Calculated properties

the first transition state in the aqueous oxidation of the Ge-Si bond of Ge(SiH3)(OH)2-SiH3 (a cluster model of SiGe) by H2O2, 2 further explicit waters, etchant at 1 mol/L, multistep oxidation; at this point: Si-O forms and 2 H transfers by ωB97M-V/SMD//B3LYP-D4 => WBI(Ge–Si_leaving) 0.87, central Ge atomic charge (IAO) 0.79 e, IAO partial charge of the leaving silicon atom 0.56 e
first transition state in the aqueous oxidation of the Ge-Si bond of Ge(SiH3)F2-SiH3 (a cluster model of SiGe) by peracetic acid, 3 further explicit waters, etchant at 1 mol/L, multistep oxidation; at this point: Si-O forms and H transfer by ωB97M-V/SMD//B3LYP-D4 => WBI(Ge–Si_leaving) 0.75, central Ge atomic charge (IAO) 0.84 e, IAO partial charge of the leaving silicon atom 0.61 e
second intermediate in the aqueous oxidation of the Ge-Si bond of Ge(SiH3)(OH)2-SiH3 (a cluster model of SiGe) by peracetic acid, 3 further explicit waters, etchant at 1 mol/L, multistep oxidation; at this point: with the bond whole by ωB97M-V/SMD//B3LYP-D4 => WBI(Ge–Si_leaving) 0.79, central Ge atomic charge (IAO) 0.74 e, IAO partial charge of the leaving silicon atom 0.62 e
the first intermediate in the aqueous cleavage of the Ge-Si bond of Ge(SiH3)2F-SiH3 (a cluster model of SiGe) by OH⁻, 3 further explicit waters, etchant at 1 mol/L, associative path; at this point: adduct by ωB97M-V/SMD//B3LYP-D4 => WBI(Ge–Si_leaving) 0.97, central Ge atomic charge (IAO) 0.34 e, IAO partial charge of the leaving silicon atom 0.45 e, bond order (Wiberg) of the new Ge–O linkage 0.54
second transition state in the aqueous cleavage of the Ge-Si bond of Ge(SiH3)(OH)2-SiH3 (a cluster model of SiGe) by HO2⁻ (keeping its O-O bond), 3 further explicit waters, etchant at 1 mol/L, associative path; at this point: Ge-Si breaks and H transfer by ωB97M-V/SMD//B3LYP-D4 => WBI(Ge–Si_leaving) 0.05, central Ge atomic charge (IAO) 1.27 e, IAO partial charge of the leaving silicon atom -0.01 e
first transition state in the aqueous oxidation of the Ge-Si bond of GeH3-SiH3 (a cluster model of SiGe) by HO2⁻, 3 further explicit waters, etchant at 1 mol/L, multistep oxidation; at this point: Si-O forms by ωB97M-V/SMD//B3LYP-D4 => WBI(Ge–Si_leaving) 0.99, central Ge atomic charge (IAO) 0.21 e, IAO partial charge of the leaving silicon atom 0.48 e
intermediate in the aqueous oxidation of the Ge-Si bond of GeH2(SiH3)-SiH3 (a cluster model of SiGe) by HO2⁻, 1 further explicit water, etchant at 1 mol/L, multistep oxidation; at this point: with the bond whole by ωB97M-V/SMD//B3LYP-D4 => WBI(Ge–Si_leaving) 0.70, central Ge atomic charge (IAO) -0.13 e, IAO partial charge of the leaving silicon atom 0.72 e
the second transition state in the aqueous cleavage of the Ge-Si bond of GeH(SiH3)F-SiH3 (a cluster model of SiGe) by water, 3 further explicit waters, in pure water, associative path; at this point: Ge-Si breaks and H transfer by ωB97M-V/SMD//B3LYP-D4 => WBI(Ge–Si_leaving) 0.10, central Ge atomic charge (IAO) 1.03 e, IAO partial charge of the leaving silicon atom -0.27 e